1. H on O's site in a stack of amorphous HfO2 between TiN(001) electrodes, 1.8 Å from the electrode's outer plane at interface 1, at a site bonded to 2 Hf + 1 Ti, 8.6×10¹³ per cm²: hybrid DFT (HSE06) (remark: one site in one model; not checked against measurements) formation energy at the electrode's Fermi level (against H2 molecules and O2 molecules) 4.93 eV